Calculated properties

According to HSE06 ΔSCF on r2SCAN+rVV10 geometries, a surface Y atom (bonded to 5 O, and to O of the adsorbate; 0.8 Å below the adsorbate-free surface's top heavy atom) beside reacted hexafluoroacetylacetone (enol) (split into C5HF6O2 (on Y) and H (on O)) on bare bixbyite Y2O3(111) (coverage 0.52 per nm²) (remark: its lab check passed, but had no case like this; its calibration, in a metal, may not carry over; other products may be lower; less sure for a transition metal in a compound) has an Y 3d5/2 core-level binding energy (CLBE, from the surface's pre-adsorption vacuum level, aligned to one measured peak) of 161.36 eV.